Simulation summary

the breaking of the Si–O bond by aqueous H3PO4 plus H3O⁺ in a Si(NH2)2(OH)-OSiH3 cluster representing silicon oxynitride (extra explicit H2O: 3, etchant: 1 mol/L, preassociated, mechanism: associative) was studied in r²SCAN-D4/SMD//B3LYP-D4 (remark: this method missed its lab check), where its Gibbs energy of the eighth transition state relative to the separated reactants (Si-O breaks, 25 °C) equals -37.5 kJ/mol and its Gibbs energy of the product complex relative to the separated reactants (25 °C) equals -79.0 kJ/mol.